Na$_2$HfSi$_4$O$_{11}$ (No. 15) by DFT-r2SCAN → hole mass (at 6° from c) 4.4 m_e, hole mass (along b) 5.2 m_e, hole mass (at 6° from the normal to the bc plane) 17 m_e
thallium neodymium neptunium sulfide (Tl$_3$Nd$_3$NpS$_8$) (No. 166) by r2SCAN+rVV10 → hole mass (in the ab plane) 0.63 m_e, hole mass (along c) 0.26 m_e
nickel indium plutonium oxide (NiIn$_2$PuO$_8$) (No. 12) by r2SCAN+U → hole mass (along b) 1.9 m_e, hole mass (at 2° from the normal to the bc plane) 5.9 m_e, hole mass (at 2° from c) 32 m_e
sodium actinium bismuth selenide (Na$_3$AcBi$_2$Se$_6$) (No. 12) by r2SCAN+rVV10 → hole mass (along b) 0.70 m_e, hole mass (at 7° from the normal to the bc plane) 0.76 m_e, hole mass (at 7° from c) 1.6 m_e